{"compound": "RbTlI2 (rubidium thallium iodide)", "space_group": "R-3m", "system": "(10-10)-oriented surface, film 4.3 angstroms in thickness", "method": "r²SCAN+SOC", "remark": "doubtful: it includes the strain energy of another functional's geometry", "γ_surf [J/m^2]": 0.18}